Simulation summary

We ran r2SCAN+D4 on Bi1 S2 Sb3 Se1 Te3 [Cm] (remark: doubtful: it includes the strain energy of another functional's geometry) and found that its energy of mixing from BiSb3Se3Te3 and BiSb3S3Te3 in the R3m structure is -0.849 meV/atom.